CsVOBrCl3 in P1, +1% biaxial strain in the (100) plane; r2SCAN; lowest zone-centre optic mode frequency (negative when imaginary) 43.44 cm^-1
K5AuI3Br in Cm; WC (remark: doubtful: it includes the strain energy of another functional's geometry); enthalpy of mixing ΔH_mix from the C2/m end members K5AuI4 and K5AuBr4 2.816 meV per atom
ordered PtS0.5Se1.5 in P-3m1; rVV10; volume 21.2 Å³/atom
Cs2NaAlF6 in Fm-3m; r2SCAN; average electronic part of the relative permittivity 2.209; orientationally averaged refractive index in the long-wavelength limit 1.486; linear birefringence (e-ray index minus o-ray index) 0.000
delafossite ScCuO2 in R-3m; r2SCAN; lowest zone-centre optic mode frequency (negative when imaginary) 138.0 cm^-1; average electronic part of the relative permittivity 5.511; orientationally averaged refractive index in the long-wavelength limit 2.348; linear birefringence (e-ray index minus o-ray index) -0.190
TiSSe in R-3m; HSE06+D3(BJ); volume 19.4 Å³/atom
Ta3C2P in P63/mmc, on the lattice of Zr3C2P; r2SCAN; mean nearest-neighbour distance 2.377 Å; mean first-shell distance ⟨R⟩ for the Ta site 2.338 Å
TiPt2Al in Fm-3m; EAM (force field); second-order elastic constant C11 128.7 GPa; second-order elastic constant C12 147.2 GPa; second-order elastic constant C44 58.54 GPa
VNb in P4/nmm; revTPSS; volume 15.4 Å³/atom
wurtzite BeTe in P63mc; PET-OMat-S (machine-learned potential); volume 22.7 Å³/atom
LiAgHgSiSe3Te in P1; MS0; E_form -0.46 eV/atom
ScCdNi4 in F-43m; PBEsol; near-Fermi-level density of states (DOS, window half-width ≈ 0.2 eV) 0.688 states/eV per atom
MgCdZnO3 in P21/m; LDA; volume 10.5 Å³/atom
MgZn3Se3Te in P3m1, (11-20)-plane biaxial strain: +1%, cell clamped out of plane; HSE06 (remark: without LO-TO splitting); top zone-centre optical mode 295 cm^-1
SrCaBi2O6 in R3; r2SCAN; average electronic part of the relative permittivity 4.575; orientationally averaged refractive index in the long-wavelength limit 2.139; linear birefringence (e-ray index minus o-ray index) 0.025
RuSi in P4/nmm, lattice fixed to that of PtSi; LDA; near-Fermi-level density of states (DOS, window half-width ≈ 0.2 eV) 1.025 states/eV per atom; Fermi velocity averaged over the Fermi surface 2.265 10⁵ m/s; highest spin moment of any atom 0.000 μB